First-principles data

TiAl (R-3m, rhombohedral), (10-11) slab, 10.0 Å thick / r2SCAN+D3(BJ)-ATM / mean density of states in a window of roughly ±0.2 eV centred on EF 0.881 states/eV per atom
NpPt (Cmcm, orthorhombic), (010) slab, 5.1 Å thick / PBEsol+SOC (remark: doubtful: differences from other cells or methods may come from unequal k-meshes, smearings or other settings) / mean density of states in a window of roughly ±0.2 eV centred on EF 3.033 states/eV per atom / largest atomic spin magnetic moment 3.479 μ_B / highest atom-resolved orbital moment mL in absolute value 3.583 μ_B